We ran r2SCAN on Hf₇NbO₅₆P₁₆ (P1) (remark: the magnetic order is undecided) and found that its largest atom-resolved magnetic moment is 0.49 μ_B, its magnetization is 0.01 T and its E(lowest non-FM order) − E(FM) is 0.0 meV per magnetic atom.